{"formula": "atomic Cl adsorbed on Ru/Si-terminated CsCl-type RuSi(110) precovered with 3.1 Cl per nm²", "case": "0.97 nm² cell", "xc": "rev-vdW-DF2", "remark": "this method missed its lab check on clean surfaces", "chemisorption or physisorption energy (negative if bound) [eV]": -3.20, "adsorption energy penalty vs. the clean surface (positive = weaker binding) [eV]": -0.16}